crystal & case & theory & remark & energy of the transition state relative to the gas-phase reactant [eV] \\
\hline
elementary step H2O2* → OOH* + H* on the Rh(111) surface precovered by 2.5 Me-amd nm⁻² & 1.57 nm² cell, Me-amd: N,N'-dimethylacetamidinate & rev-vdW-DF2 & this method missed its lab check on clean surfaces' barriers; any barrier to entering the layer is left out; a reactant or product has no intact minimum & -0.36 \\
(CH3)2NNH2* → CH3N(CH2)NH2* + H* on acac-precovered Mo(110) (2.3 acac/nm²) & 1.75 nm² cell, acac: acetylacetonate & optB88-vdW//rev-vdW-DF2 & the same calculation in rev-vdW-DF2 missed its lab check on clean surfaces' barriers; the layer has a lower arrangement that the search missed; any barrier to entering the layer is left out & -0.62 \\
the reaction SiI3OH* → SiI3* + OH* on Si-terminated Mo5Si3(110) & - & optB88-vdW//rev-vdW-DF2 & the same calculation in rev-vdW-DF2 missed its lab check; the path may rise further; only an estimate, as no saddle converged & -0.89 \\
Al(CH3)2Cl* → Al(CH3)2* + Cl* over Al-terminated Al3Ti(110) in the presence of 8.6 CH3 per nm² & supercell area of 1.4 nm² & RPBE//rev-vdW-DF2 & the layer has a lower arrangement that the search missed; the saddle has no imaginary mode on a rigid slab; the surface itself rearranges; the layer rearranges into a lower form than its reference; the layer is metastable; a reactant or product has no intact minimum & 4.87 \\